Calculated properties

CaPtIrO6 (P-31c, #163) | r2SCAN | n-type DOS effective mass 6.4 m0 | effective density of states in the conduction band at 300 K 4.1e+20 cm^-3 | energy separation to the next conduction band of the same spin 0.16 eV | effective hole mass 3.3 m0 | m*_DOS,h 6.7 m0 | effective density of states in the valence band at 300 K 4.3e+20 cm^-3